Ca2ThI6 [P3m1] by r2SCAN+rVV10 (remark: the crystal is unstable) → energy required to release solid I 1.70 eV per atom
SrCaI3 [Cmc21] by r2SCAN+rVV10 (remark: the crystal is unstable) → energy required to release solid I 2.44 eV per atom